DFT results

When Au$_3$Ca$_2$Zn$_6$ (P31m, #157) is calculated with HISS, the density of states within about 0.4 eV of the Fermi level is 0.333 states/eV per atom.
When Pd substituting for Nb in NbAu2 (P6/mmm) (1 in 9) is calculated with MS-PBEl, the density of states within about 0.4 eV of the Fermi level is 0.423 states/eV per atom.
We ran HSE12s on Cu substituting for Ni in NiBiTe (Pmn21) (1 in 8) and found that its density of states within about 0.4 eV of the Fermi level is 0.388 states/eV per atom.
When Cd substituting for Al in Ag3Al (C2/m) (1 in 8) is calculated with HSE06 hybrid DFT, the density of states within about 0.4 eV of the Fermi level is 0.242 states/eV per atom.
When Bi substituting for Cd (site 1 of 2) in Cd4SnSe5 (C2/m) (1 in 12) is calculated with HISS, the density of states within about 0.4 eV of the Fermi level is 0.083 states/eV per atom.
We ran OFR2 on Zr substituting for Ti in Ti2MoSb (P4/mmm) (1 in 16) and found that its density of states within about 0.4 eV of the Fermi level is 0.688 states/eV per atom.
When a neutral $\mathrm{Hf_{Ca}}$ center (site 1 of 2) in ordered CaHf$_{0.5}$Zr$_{0.5}$Sb$_2$ (P2/m, #10) (32-atom host supercell) is calculated with MS-PBEl, the density of states within about 0.4 eV of the Fermi level is 0.320 states/eV per atom.
When CuInY$_4$ (P2$_1$/m, #11) is calculated with r2SCAN+SOC, the density of states within about 0.4 eV of the Fermi level is 0.869 states/eV per atom.